1. NbScY2O7 (Cm): SevenNet-l3i5 (machine-learned potential) mean atomic volume 16.3 Å³ per atom
2. PbTbMg (F-43m): GGA-PBEsol unit-cell parameter a 6.940 Å, mass density 7.758 g/cm^3, average distance from each atom to its closest neighbor 3.005 Å, average distance between Mg and its 8 nearest neighbours 3.005 Å
3. Ni3Fe (I4/mmm), (100) surface, 7.0 Å film: r²SCAN (remark: doubtful: it includes the strain energy of another functional's geometry) surface energy 2.58 J m⁻²
4. Hg2P3Cl (C2/c), (001) facet, 7.5 Å film: PBE+D3 valence band maximum below the vacuum level 5.27 eV
5. ZrNbN2 (Pmma): revTPSS density of states within about 0.4 eV of the Fermi energy 0.395 states/eV per atom
6. NbTa2C3 (P-3m1), neutral vacant Nb site (VNb), 24-atom cell: GGA-PBE average outward displacement of the defect's nearest neighbors 0.032 Å, largest displacement of a host atom 0.107 Å
7. Al2Pd (Fm-3m), (311) facet, 5.3 Å film: GGA-PBEsol vacuum work function 4.47 eV
8. delta′-Al3Li (Pm-3m): GGA-PBEsol density of states within about 0.2 eV of the Fermi energy 0.314 states/eV per atom, Fermi velocity averaged over the Fermi surface 11.93 10⁵ m/s
9. LiNaC2 (Imm2), (100) facet, 6.1 Å film: GGA-PBE average distance from each atom to its closest neighbor 1.814 Å, slab thickness between the outermost nuclei 4.301 Å, shortest nearest-neighbor distance 1.261 Å
10. VNb2TaO8 (P-1): CHGNet 0.3.0 (machine-learned potential) Hill shear modulus 43.07 GPa, VRH Young's modulus 118.2 GPa, highest zone-center phonon frequency of the computed cell 629.6 cm^-1, ν_VRH 0.372, polycrystalline longitudinal elastic wave velocity vl 5.840 km/s, isotropic aggregate VS 2.633 km/s
11. BP, (110) film, about 10 Å thick: GGA-PBE unit-cell parameter a 3.215 Å, b 4.547 Å, average distance from each atom to its closest neighbor 1.933 Å, thickness between the outermost atoms 8.305 Å
12. Al2W3Ti3C4 (P-3m1), neutral vacant W site (VW) (3-fold site), 48-atom cell, from the pure elements: r²SCAN formation energy 2.47 eV
13. FeLi2Cl4 (Cmmm), neutral Cl-on-Li antisite (ClLi), 28-atom cell, from the pure elements: GGA-PBE (remark: doubtful: it includes the strain energy of another functional's geometry) formation energy 4.03 eV
14. Si5C3Ge2 (Cm), Ga substituting for Si (site 5 of 5), 20% Ga: GFN1-xTB (tight binding) density of states within about 0.4 eV of the Fermi energy 0.093 states/eV per atom
15. CeIr3 (R-3m): WC (remark: doubtful: the average over energy may be far from the value at the Fermi level itself, and can even change the other way) density of states within about 0.4 eV of the Fermi energy 1.534 states/eV per atom
16. Ca2AsH (P4/mmm), neutral vacant As site (VAs), 32-atom cell, from the pure elements: GGA-PBE (remark: doubtful: it includes the strain energy of another functional's geometry) formation energy 3.66 eV